Simulation summary

When an O atom (bonded to 2 In, 1 Ga and 1 Zn; 2.93 Å from the defect) at an O vacancy (charge +2; the missing O was bonded to 2 In, 1 Ga and 1 Zn; nearest metals In at 2.1 Å, Zn at 2.4 Å, Ga at 2.4 Å, In at 2.7 Å and In at 3.5 Å) in amorphous indium gallium zinc oxide with an atomic ratio of In:Ga:Zn = 2:1:1 is calculated with DFT-r2SCAN (remark: not checked against measurements; a learned potential made the glass; the structure isn't a minimum in HSE06; without the cell's charged background, about 0.2 eV higher per unit of positive charge; with the core hole its sign may differ), the initial-state O 1s binding-energy shift (relative to its element's mean in the defect-free film) is 0.70 eV and the initial-state O 1s binding-energy shift (relative to the same atom without the defect) is 0.31 eV. We ran RPBE + defect scattering theory on interstitial Ga in CoSi2 in Fm-3m (remark: not checked against measurements; may not be converged with the cell's size) and found that its residual resistivity in the dilute limit is 4.77 μΩ cm per at.%. When an isolated N adatom on Ru(0001) is calculated with transition-state theory on RPBE with r2SCAN+rVV10's prefactor (remark: the same calculation in r2SCAN+rVV10 missed its lab check on barriers), the rate per path of hopping in the easiest direction (25 °C) is 0.061 s⁻¹, the rate per path of hopping in the easiest direction (100 °C) is 45 s⁻¹, the rate per path of hopping in the easiest direction (250 °C) is 84000 s⁻¹ and the rate per path of hopping in the easiest direction (400 °C) is 5.5e+06 s⁻¹. When a Ga DB backed by three N atoms near the interface of Si$_{3}$N$_{4}$ with the polar faces of GaN (0.6 Å into the GaN from interface 1, the Ga face, (0001), of GaN against Si3N4, total charge 0, reaction: Ga-H → bare Ga + H on a nearby anion) is calculated with r2SCAN + transition-state theory with a kT/h prefactor (remark: one path at one site in one model; a route with other bond changes is lower; not checked against measurements), the log10 of the zero-point-corrected forward rate per second (at 125 °C) is -18.9, the log10 of the zero-point-corrected forward rate per second (at 400 °C) is -5.7, the log10 of the zero-point-corrected reverse rate per second (at 125 °C) is -1.3 and the log10 of the zero-point-corrected reverse rate per second (at 400 °C) is 4.7. We ran PBE0-D3(BJ) on the gas-phase reaction Hf(NEt2)4 + H2S → Hf(NEt2)3(SH) + HNEt2 and found that its magnitude of the transition state's imaginary frequency is 466 cm-1, its S-H distance in the transition state (breaking bond) is 1.510 Å, its Hf-N distance in the transition state (breaking bond) is 2.141 Å, its N-H distance in the transition state (forming bond) is 1.492 Å and its Hf-S distance in the transition state (forming bond) is 3.265 Å. When the gallium-oxygen pair (Ga$_{\mathrm{Zn}}$–O$_{\mathrm{i}}$) in monoclinic ZnGaInO$_{4}$ in No. 10 (Ga and Zn ordered in rows, charge 0, spin 1/2, about C1 symmetry, nucleus: Ga with 5 O at 1.81 to 2.18 Å, 1.81 Å from the atom with the most spin) is calculated with DFT-HSE06 (remark: this charge is never the stable one), the quadrupole coupling eQVzz/h of ⁶⁹Ga is -41.8 MHz, the field-gradient asymmetry η is 0.45, the net spin on the atom (in its Voronoi cell) is -0.007 electrons, the net s spin on the atom (in its PAW sphere) is -0.004 electrons, the net p spin on the atom (in its PAW sphere) is -0.007 electrons and the net d spin on the atom (in its PAW sphere) is 0.001 electrons. We ran r2SCAN+rVV10 with HSE06 band edges on substitutional boron on the arsenic site in cubic ordered In$_{0.75}$Al$_{0.25}$As in No. 215 (an ordered alloy) and found that its zero phonon line (electron capture at charge -1) is 0.55 eV, its relaxation energy (electron capture at charge -1) is 0.19 eV, its mean phonon energy (electron capture at charge -1) is 31 meV, its lower bound on the Huang Rhys factor (electron capture at charge -1) is 5.9, its classical barrier to nonradiative capture (electron capture at charge -1) is 0.18 eV and its emission width at 300 K (electron capture at charge -1) is 0.24 eV. We ran DFT-HSE06 on substitutional iron on the silicon site in 4H-SiC in No. 186 (4H polytype, charge +2, spin 1, on the hexagonal site of Si, about C3v symmetry, nucleus: C with 1 Fe at 1.91 Å and 3 Si at 1.92 to 1.93 Å, 1.91 Å from the atom with the most spin) (remark: may be spin-contaminated) and found that its principal ¹³C hyperfine value (smallest in size) is -6.44 MHz, its principal ¹³C hyperfine value (middle in size) is -6.44 MHz, its principal ¹³C hyperfine value (largest in size) is -25.9 MHz and its core-polarization part of the isotropic ¹³C hyperfine coupling is 9.25 MHz. When interstitial Fe in beta-Si3N4 in P63/m (charge -2, spin 1, about Cs symmetry, nucleus: N with 4 Si at 1.80 to 1.89 Å, 2.78 Å from the atom with the most spin) is calculated with DFT-HSE06, the principal ¹⁴N hyperfine value (smallest in size) is -4.26 MHz, the principal ¹⁴N hyperfine value (middle in size) is -5.78 MHz, the principal ¹⁴N hyperfine value (largest in size) is -7.74 MHz and the core-polarization part of the isotropic ¹⁴N hyperfine coupling is 2.23 MHz. When the reaction WCl4* → WCl3* + Cl* (further dissociation; following WCl5 → WCl4* + Cl*; the grafted W is bonded to four Mo of the surface) on bare Mo(110) (1.12 nm² cell) is calculated with r2SCAN+rVV10, the W-Cl distance at the transition state (a bond that the reaction breaks) is 3.10 Å and the lower bound on the transition state's imaginary frequency is 24 cm-1. We ran ωB97M-V/SMD//B3LYP-D4 on the aqueous oxidation of the Ge-Ge bond of GeH(GeH3)(OH)-GeH3 (a cluster model of germanium) by H2O2 (3 further explicit waters, etchant at 1 mol/L, an alternative to the lowest path found, one-step oxidation) (remark: this method missed its lab check; probably too high, as this functional overestimates saddles with a long O-O bond; ωB97M-V's barriers for Ge and SiGe are far above those from measured etch rates) and found that its Gibbs energy barrier at 25 °C (largest rise from the reactants or any minimum reached first) is 163.9 kJ/mol. We ran DFT (LDA) on aluminum- and silicon-doped Pca2_1 ZrO$_{2}$ with the two dopants on 6.25% and 3.12% of the cation sites respectively and 1.56% of the O sites vacant for charge compensation (stress-free, one quasi-random Zr29Al2SiO63 cell, single domain, axis 1 the long one and 3 along the polarization as counted from fluorite) (remark: not checked against measurements; the polar phase is strongly distorted) and found that its elastic constant C44 is 68 GPa, its elastic constant C55 is 38 GPa and its elastic constant C66 is 79 GPa. When the elementary step *Al(Me-amd)(C$_{2}$H$_{5}$) → *Al(Me-amd) + *C$_{2}$H$_{5}$ over Al/Co-terminated CoAl(110) (Me-amd: N,N'-dimethylacetamidinate) is calculated with r2SCAN+rVV10//rev-vdW-DF2 (remark: the same calculation in rev-vdW-DF2 missed its lab check; the slab's lower magnetic state isn't used), the activation barrier from the adsorbed reactant is 0.24 eV. When an O atom (of a hydroxyl; neighbours In at 2.13 Å (which has 5 O), In at 2.16 Å (6 O); H at 0.973 Å; 0.97 Å from the defect) at interstitial H (charge +1; as a hydroxyl; nearest metals In at 2.6 Å, In at 2.7 Å, Ga at 2.9 Å, In at 3.0 Å and Ga at 3.1 Å) in amorphous indium gallium zinc oxide with an atomic ratio of In:Ga:Zn = 3:1:2 is calculated with LAK with a full core hole on r2SCAN geometries (remark: such values missed their lab check; a learned potential made the glass), the shift of the onset of the O K-edge absorption (relative to the same atom without the defect) is 2.04 eV and the shift of the centroid of the O K-edge absorption (relative to the same atom without the defect) is 0.76 eV. We ran r2SCAN on r2SCAN+rVV10 geometries on the reaction Al-O + H2S → Al-SH + H-O of one molecule with one Al-O bond in Al$_{2}$O$_{3}$ (amorphous) (lowest found in a search over such bonds) (remark: the same calculation in r2SCAN+rVV10 missed its lab check on reaction energies; a learned potential made the glass; the search is unsure in glasses with a metal; the attacked bond doesn't fully break) and found that its reaction energy (from the free gas and the empty glass, negative if favourable) is 0.51 eV. We ran r2SCAN+rVV10 on a rutile TiO$_{2}$/HfO$_{2}$ (001) superlattice (1 and 1 cation planes in turn, stress-free, space group Cmm2) (remark: not checked against measurements) and found that its effective coordination number of Ti is 5.1, its largest displacement of Ti from its ideal site is 0.21 Å and its largest displacement of O from its ideal site is 0.07 Å. We ran DFT-r2SCAN on 3C-SiC (F-43m) with Ga on 3.7% of the C sites (1.8×10²¹ cm⁻³) (periodic array of neutral dopants, at the undoped r2SCAN lattice, no spin-orbit coupling) (remark: not checked against measurements; the valence band edge is ill-defined) and found that its shift on doping of the lowest level into which the valence band edge splits (majority spin) is -0.252 eV, its spectral weight of the lowest level into which the valence band edge splits (majority spin) is 74 %, its shift on doping of the second-lowest level into which the valence band edge splits (majority spin) is 1.435 eV and its spectral weight of the second-lowest level into which the valence band edge splits (majority spin) is 21 %. We ran a collision-limit estimate on ωB97M-V//PBE0-D3(BJ) on the gas-phase reaction Cu(EtCp)2 → Cu(EtCp) + EtCp (remark: not checked against measurements; the functionals disagree widely) and found that its log10 of an upper bound on the high-pressure rate constant in s⁻¹ (200 °C) is -1.0, its log10 of an upper bound on the high-pressure rate constant in s⁻¹ (300 °C) is 2.7 and its log10 of an upper bound on the high-pressure rate constant in s⁻¹ (400 °C) is 5.4. We ran rev-vdW-DF2 on HCl/Co(0001) and found that its shortest bond from adsorbate Cl to surface Co is 2.63 Å and its Cl-H bond length within the adsorbate is 1.30 Å. We ran ωB97M-V/SMD//B3LYP-D4 on Si–O bond scission in aqueous SiF$_{3}$-OSi(OH)$_{2}$F, a molecular model of SiO$_{2}$, by H2O with the aid of H$_{3}$PO$_{4}$ (3 further explicit waters, etchant at 1 mol/L, associative path) (remark: this method missed its lab check; no saddle was found, so a constrained structure stands in for it) and found that its Gibbs energy of the first transition state relative to the separated reactants (Si-O forms, 25 °C) is 38.6 kJ/mol. When a Ru atom (in C7H10Ru; bonded to H and 5 C, and to 2 Si of the surface) of the adsorbed product of the step Si-H* + Ru(EtCp)(dmpd) → Si-Ru(EtCp)* + Hdmpd (dmpd = 2,4-dimethylpentadienyl) on Si(100)-(2×1), with one H on each dimer atom (coverage 0.85 per nm²) is calculated with r2SCAN on r2SCAN+rVV10 geometries (remark: the product may have lower forms), the Bader charge of Ru (ground state) is 0.21 e. We ran DFT-PBEsol on a rutile TiO$_{2}$/GeO$_{2}$ (110) superlattice (3 and 1 cation planes in turn, stress-free, space group Pmmm, the ideal rutile cell's axes a ≤ b) (remark: the same calculation in PBEsol on the r2SCAN+rVV10 structure missed its lab check) and found that its optical permittivity along a is 6.48, its optical permittivity along b is 6.48 and its optical permittivity along c is 7.84. We ran HSE06-D3(BJ)//r2SCAN+rVV10 on the reaction [C2H3O2]* + CoCp2 → C5H5* + [C2H3O2]Co(C5H5) (CoCp2 = bis(cyclopentadienyl)cobalt) at a full inhibitor layer of acetic acid (bound by AcOH + OH* → C2H3O2* + H2O; 3.4 per nm²), less one molecule per cell, on OH-terminated amorphous SiO$_{2}$ (4.1 OH nm⁻²) (1.45 nm² cell) (remark: not checked against measurements; a higher saddle may lie on the way; from a constrained structure, not a true saddle; one patch of a glass that a learned potential made; the slab has a lower form) and found that its transition-state energy (relative to the separated reactants) is 1.70 eV and its activation barrier (from the adsorbed state) is 2.38 eV. We ran transition-state theory with Eckart tunneling on r2SCAN-D4//ωB97X-D3(BJ) on the gas-phase oxidative addition CoCl2 + SiH4 → CoH(SiH3)Cl2 (remark: the same calculation in ωB97M-V missed its lab check on rates; a lower saddle may exist; part of the path wasn't followed, so the barrier may be higher; needs a change of spin, so may be far slower; may be far slower at low pressure; a path in another spin may be far faster) and found that its log10 of the rate constant in cm³ molecule⁻¹ s⁻¹ (100 °C, sextet path, high-pressure limit) is -53.5, its log10 of the rate constant in cm³ molecule⁻¹ s⁻¹ (200 °C, sextet path, high-pressure limit) is -44.6, its log10 of the rate constant in cm³ molecule⁻¹ s⁻¹ (300 °C, sextet path, high-pressure limit) is -38.7 and its log10 of the rate constant in cm³ molecule⁻¹ s⁻¹ (400 °C, sextet path, high-pressure limit) is -34.5. We ran rev-vdW-DF2 on the band of the Si-Si stretch of SiH3 bonded to Si (mixed with the Ge-Si stretch of SiH2 bonded to Ge and Si; one mode per cell) at the reacting site after the step Si2H6(g) → Si2H5* + H* (at two bonded surface atoms (bare Ge and bare Ge)) on Ge(110) slab with H atoms on the remaining surface sites (1.4 nm² cell) (remark: the product may have lower forms) and found that its harmonic wavenumber is 432 cm-1. We ran DFT-r2SCAN on the oxygen-tantalum pair (O$_{\mathrm{S}}$–Ta$_{\mathrm{Mo}}$) in 2H-MoS$_{2}$ (2H polytype, at the measured lattice, charge -1, Cs symmetry, local vibrational mode: the highest of 3) and found that its harmonic wavenumber is 552 cm-1 and its harmonic wavenumber (¹⁸O in place of ¹⁶O at the defect's O) is 525 cm-1. We ran ωB97M-V/SMD//B3LYP-D4 with no outer waters on [TiCl$_{6}$]2− in water (octahedral, singlet) and found that its HOMO energy is -9.379 eV, its LUMO energy (may be a diffuse state) is -0.770 eV, its continuum solvation energy is -667.3 kJ/mol and its dipole moment (about the center of mass) is 0.01 D. When an In atom (with a share of the trapped electrons; neighbours O at 2.11, 2.23, 2.24, 2.32 and 2.32 Å; nearest metal In at 2.86 Å; 3.62 Å from the defect) at an O vacancy holding one H (charge -1; as H on metal; the missing O was bonded to 1 In and 2 Zn; nearest metals Zn at 1.9 Å, Zn at 2.3 Å, Zn at 2.9 Å, In at 2.9 Å and Zn at 3.3 Å) in amorphous indium gallium zinc oxide with an atomic ratio of In:Ga:Zn = 1:1:2 is calculated with HSE06 on r2SCAN geometries (remark: such values missed their lab check, which had only other elements; a learned potential made the glass; it may ionize in a larger cell; metals trap two of the electrons, and in HSE06 such forms are almost never as stable as charge +1; includes a lasting rearrangement of the glass), the quadrupole coupling C_Q of ¹¹⁵In is 146 MHz and the field-gradient asymmetry η is 0.39. When tantalum at an interstitial site in h-BN in No. 194 (with the pure elements as reservoirs) is calculated with r2SCAN+rVV10 with HSE06 band edges (remark: a lower state may be missing; not checked against measurements), the formation energy with Fermi level in mid gap is 5.66 eV and the most stable charge with Fermi level in mid gap is 1 e. When a Ga atom (neighbours O at 1.87, 1.88, 2.08 and 2.09 Å; nearest metal Zn at 2.85 Å; 1.94 Å from the defect) with the most spin in its sphere at an O vacancy (charge +1; the missing O was bonded to 1 Ga and 3 Zn; nearest metals Ga at 1.9 Å, Zn at 2.2 Å, Zn at 2.3 Å, Zn at 2.5 Å and Zn at 3.5 Å) in amorphous GaZnO_x (Ga/Zn = 1/2) is calculated with LAK on r2SCAN geometries (remark: not checked against measurements; a learned potential made the glass; it may ionize in a larger cell; the isotropic part lacks core polarization; this form is never the stable one in HSE06), the isotropic ⁶⁹Ga hyperfine coupling is 2613 MHz, the principal ⁶⁹Ga hyperfine value (smallest in size) is 2552 MHz, the principal ⁶⁹Ga hyperfine value (middle in size) is 2557 MHz and the principal ⁶⁹Ga hyperfine value (largest in size) is 2729 MHz. When a substrate-free ZrO$_{2}$ film 5 cation layers thick, cut parallel to the (101) plane of the tetragonal P42/nmc crystal (indexed on a 3.6 × 3.6 × 5.2 Å cell, with 3 NH3 taken up on each face per 45 Å² cell) is calculated with r2SCAN+rVV10 (remark: not checked against measurements; it may have no barrier to the lower form; sensitive to the arrangement of H; only metastable; the k-mesh can miss a band edge), the electron affinity (from the bulk band edge, mean of both faces) is 0.96 eV. When a surface Ir atom (bonded to 9 Ir, and to C of the adsorbate; 0.3 Å above the adsorbate-free surface's top heavy atom; one of 2 alike) beside reacted Mo(CO)6 (split into C4MoO4 (on Ir) and 2 × CO (on Ir)) on bare Ir(111) surface (coverage 0.98 per nm²) is calculated with r2SCAN+rVV10 (remark: other products may be lower), the shortest bond length Ir-Ir is 2.72 Å, the longest bond length Ir-Ir is 2.90 Å and the bond length Ir-C (to the adsorbate) is 1.83 Å.